MnMgGe (100) surface (#129), film 3.8 angstroms in thickness; GGA-PBEsol; γ_surf 1.46 J m-2
PtFe8 (100) surface (#139), film 4.3 angstroms in thickness; PET-OMat-S (machine-learned potential); γ_surf 2.50 J m-2
GdTe2 (P4/nmm), (100) surface, 6.6 Å film; GGA-PBEsol; γ_surf 0.75 J m-2
Ni5Co (11-20) surface (#187), film 3.7 angstroms in thickness; PET-OMat-S (machine-learned potential); γ_surf 2.41 J m-2
HfFeP (Pnma), (100) surface, 15.5 Å film; r2SCAN+SOC (remark: doubtful: it includes the strain energy of another functional's geometry); γ_surf 2.52 J m-2
AuV (010) surface (#11), film 5.5 angstroms in thickness; r2SCAN+SOC; γ_surf 1.45 J m-2
WVGeSi3 (010) surface (#38), film 9.0 angstroms in thickness; GGA-PBEsol; γ_surf 2.26 J m-2
BeO (0001) surface (#176), film 6.9 angstroms in thickness; HSE; γ_surf 1.25 J m-2
Au6Ba2Ge3 (10-10) surface (#189), film 6.8 angstroms in thickness; r2SCAN+SOC (remark: doubtful: it includes the strain energy of another functional's geometry); γ_surf 0.72 J m-2
Ti3W3Al2 (R32), (10-10) surface, 10.2 Å film; EAM (force field); γ_surf 1.49 J m-2
RhNbTaTi (110) surface (#99), film 9.0 angstroms in thickness; r²SCAN; γ_surf 2.36 J m-2
InPt2Ba (11-20) surface (#194), film 11.6 angstroms in thickness; r2SCAN+SOC (remark: doubtful: it includes the strain energy of another functional's geometry); γ_surf 0.89 J m-2
ZnSb2 (P43212), (100) surface, 8.9 Å film; HSE12s (remark: doubtful: it includes the strain energy of another functional's geometry); γ_surf 0.49 J m-2
Rh4Cr (110) surface (#87), film 8.4 angstroms in thickness; r²SCAN (remark: doubtful: it includes the strain energy of another functional's geometry); γ_surf 2.75 J m-2
Zr2HfCa3N6 (100) surface (#12), film 7.0 angstroms in thickness; r2SCAN+rVV10; γ_surf 1.29 J m-2
PtAu4Ag4 (I4/mmm), (001) surface, 6.2 Å film; HSEsol (remark: doubtful: it includes the strain energy of another functional's geometry); γ_surf 1.24 J m-2
Al4Pd3Mn (110) surface (#123), film 8.4 angstroms in thickness; r²SCAN; γ_surf 1.39 J m-2
Pt2La3Si4 (110) surface (#12), film 7.8 angstroms in thickness; DFT-LDA (remark: doubtful: it includes the strain energy of another functional's geometry); γ_surf 1.44 J m-2
TaBa2As3 (100) surface (#63), film 12.8 angstroms in thickness; r²SCAN; γ_surf 0.62 J m-2
Mn2As2O7 (C2/m), (110) surface, 15.7 Å film; PBEsol+SOC (remark: not the ground state; doubtful: it includes the strain energy of another functional's geometry); γ_surf 0.44 J m-2
La6SbTe3S2 (010) surface (#12), film 19.6 angstroms in thickness; r²SCAN; γ_surf 0.89 J m-2
YFrO2 (11-20) surface (#194), film 7.1 angstroms in thickness; GGA-PBEsol; γ_surf 0.57 J m-2
W2B (101) surface (#140), film 5.4 angstroms in thickness; AM05 (remark: doubtful: it includes the strain energy of another functional's geometry); γ_surf 3.87 J m-2
FeSc2Si2 (010) surface (#12), film 3.9 angstroms in thickness; r²SCAN; γ_surf 2.12 J m-2
MoAs (11-20) surface (#187), film 5.0 angstroms in thickness; PET-MAD-S 1.6 (machine-learned potential); γ_surf 1.66 J m-2
AuTiZr2 (110) surface (#123), film 6.6 angstroms in thickness; HSE (remark: doubtful: it includes the strain energy of another functional's geometry); γ_surf 1.68 J m-2
Sn2Pt (001) surface (#14), film 12.0 angstroms in thickness; HSE (remark: doubtful: it includes the strain energy of another functional's geometry); γ_surf 0.71 J m-2
GaCo2Ge2 (0001) surface (#164), film 18.9 angstroms in thickness; WC (remark: doubtful: it includes the strain energy of another functional's geometry); γ_surf 1.24 J m-2
ZnMg2N2 (100) surface (#139), film 4.7 angstroms in thickness; GAM; γ_surf 1.42 J m-2
laurionite-type HPbOI (010) surface, film 4.2 angstroms in thickness; vdW-DF-C09 (remark: doubtful: it includes the strain energy of another functional's geometry); γ_surf 0.38 J m-2
Sn3RuSr (100) surface (#107), film 4.8 angstroms in thickness; r²SCAN; γ_surf 0.79 J m-2
KCuS (Pnma), (001) surface, 15.5 Å film; PET-OMat-S (machine-learned potential); γ_surf 0.33 J m-2